(11-20)-oriented Cu₂InAlSe₄ surface [P-3m1], d_slab = 7.9 Å / DFT (LDA) (remark: doubtful: it includes the strain energy of another functional's geometry) / E_surf 0.46 J/m^2
(0001)-oriented hexagonal close-packed Ir surface, d_slab = 20.0 Å / DFT-r2SCAN (remark: doubtful: it includes the strain energy of another functional's geometry) / E_surf 2.38 J/m^2
(010)-oriented HfZrO₄ surface [Pmmn], d_slab = 5.4 Å / DFT-PBEsol (remark: doubtful: it includes the strain energy of another functional's geometry) / E_surf 1.86 J/m^2
(010)-oriented InAlGa₂S₆ surface [Cm], d_slab = 3.7 Å / DFT-PBEsol / E_surf 0.44 J/m^2
TaNbSi [P3m1], (11-20) surface, 6.7 Å film / DFT-PBE / E_surf 1.28 J/m^2
(100)-oriented ZrTiO₄ surface [C2/m], d_slab = 10.1 Å / rigid-ion Morse (force field) / E_surf 1.63 J/m^2
(110)-oriented CoPtAuCu surface [Pmm2], d_slab = 8.9 Å / DFT-PBEsol (remark: doubtful: it includes the strain energy of another functional's geometry) / E_surf 1.92 J/m^2
akimotoite (MgSiO₃) [R-3], (0001) surface plane, d_slab = 9.1 Å / PBEsol+D3 (remark: doubtful: it includes the strain energy of another functional's geometry) / E_surf 1.70 J/m^2
(100)-oriented InGa₂N₃ surface [Cmc2₁], d_slab = 15.0 Å / DFT-PBE / E_surf 1.51 J/m^2
(11-20)-oriented BAlSb₂ surface [R3m], d_slab = 8.1 Å / DFT-r2SCAN / E_surf 0.53 J/m^2
SrCu2Ga [R-3m], (11-20) surface, 4.2 Å film / PET-OMat-S (machine-learned potential) / E_surf 0.83 J/m^2
(100)-oriented GaAlWO₆ surface [P-42₁m], d_slab = 4.6 Å / DFT-PBEsol (remark: doubtful: it includes the strain energy of another functional's geometry) / E_surf 1.24 J/m^2
(100)-oriented Y₂O₂Te surface [I4/mmm], d_slab = 7.8 Å / DFT (LDA) (remark: doubtful: it includes the strain energy of another functional's geometry) / E_surf 1.27 J/m^2
(111)-oriented bcc Cr surface, d_slab = 4.9 Å / PET-OMat-S (machine-learned potential) / E_surf 3.43 J/m^2 [measured: Cr (Im-3m): mean surface energy = 2.3 J/m² (solid at melting point)]
(11-20)-oriented CoNiCu surface [P3m1], d_slab = 4.9 Å / EAM (force field) / E_surf 2.00 J/m^2
(101)-oriented L10 NiFe surface, d_slab = 16.5 Å / EAM (force field) / E_surf 1.76 J/m^2